When the band of the bend of CH bonded to two C and Hf (mixed with the C-C stretch of CH bonded to two C and Hf; the 2nd highest in wavenumber of 7 such; 2 modes per cell) at the reacting site after the step O-H* + Hf(MeCp)2Me(OMe) → O-Hf(MeCp)Me(OMe)* + MeCpH on hydroxylated (101) face of α-cristobalite SiO2 with 4.9 OH nm⁻² present as single silanols (1.6 nm² cell) is calculated with rev-vdW-DF2 (remark: not checked against measurements; the product may have lower forms), the infrared intensity I⊥ (per cell, field perpendicular to the surface plane) is 0.2 km/mol. When B incorporated on the Te sublattice (B_Te) in rhombohedral antimony telluride (on the 6c site with 3 Sb neighbours at a mean 3.00 Å, in the growth that favours it most, with chemical potentials relative to the elements of 0 eV for B and -0.22 eV for Te) is calculated with r²SCAN+rVV10 with HSE06 band edges (remark: an unsure finite-size correction; not checked against measurements), the E_form at the VBM (q = +1) is 3.23 eV, the E_form at the VBM (q = -1) is 2.65 eV and the defect formation energy at mid-gap is 2.44 eV. When the surface reaction SiCl2(ads) → SiCl(ads) + Cl(ads) on Co/Si-terminated CoSi(100) initially covered with 10.2 O adatoms per nm² (1.17 nm² cell) is calculated with rev-vdW-DF2 (remark: this method missed its lab check on clean surfaces' barriers; the surface itself rearranges; the layer rearranges into a lower form than its reference; an adsorbed state may be short-lived; the saddle has no imaginary mode on a rigid slab; counts from the reactant's rearranged layer; may include a further rebuilding of the surface), the reverse barrier height, Eb,rev, from products at infinite separation on the surface is 0.10 eV. We ran B3LYP-D4/C-PCM on transition state 2 for aqueous-phase rupture of the Si–Ge bond by F⁻ in a Si(GeH3)(OH)2-GeH3 cluster representing SiGe (1 further explicit water, etchant at 1 mol/L, associative path; at this point: Si-Ge breaks) and found that its Si–Ge distance to the leaving group is 3.061 angstrom and its imaginary frequency magnitude is 83 cm-1. When the complex formed by a missing Al atom and C incorporated on the Al sublattice (v_Al–C_Al) in α-alumina (charge +3, spin 5/2, about C1 symmetry, nucleus: O with 3 Al at 1.86 to 1.94 Å, 8.9 Å from the atom with the most spin, mean of 2 alike) is calculated with HSE, the spin-up minus spin-down p occupation in the atom's PAW sphere is 0.635 electrons. When a Zn atom (neighbours O at 1.97, 1.99 and 2.08 Å; H at 1.60 Å; nearest metal Zn at 2.88 Å; 1.6 Å from the defect) at an O vacancy holding one H (charge -1; as H on metal; the missing O was bonded to 1 In and 2 Zn; nearest metals Zn at 1.7 Å, Zn at 1.9 Å, In at 2.3 Å, Ga at 3.3 Å and Ga at 3.7 Å) in amorphous In-Ga-Zn-O (In:Ga:Zn = 1:2:1) is calculated with r²SCAN (remark: such values missed their lab check; a learned potential made the glass; metals trap two of the electrons, and in HSE06 such forms are almost never as stable as charge +1), the ⁶⁷Zn NQCC (C_Q) is -20.8 MHz and the ηQ is 0.86. We ran RPBE on r²SCAN+rVV10 geometries on a w-Al0.67Sc0.33N(0001) capacitor (Mo(110) electrodes, shorted, V = 0) (8 cation planes thick, ordered alloy with zigzag chains of the rarer cation, bcc Mo strained to fit the film, abrupt single-domain model, with Ru in place of the metal of the electrode's first plane at its top interface, polarized toward the top interface) (remark: the same calculation in HSE06 missed its lab check; an electrode reconstructed) and found that its Schottky barrier for electrons ΦBn (P away from the contact) is 0.92 eV, its Φn (P pointing toward the interface) is 1.17 eV, its hole barrier Φh at the interface with negative bound polarization charge is 2.08 eV and its EF − EV at the interface that the polarisation points towards is 1.83 eV. We ran PBE0-D3(BJ)//ωB97X-D3(BJ) on the reactant complex of the gas-phase protolysis Mo((CH3)3CN)2Cl2 + CH3OH → Mo((CH3)3CN)2(CH3O)Cl + HCl (singlet) (remark: not checked against measurements) and found that its H − H(separated reactants) at 298 K is -44.6 kJ/mol.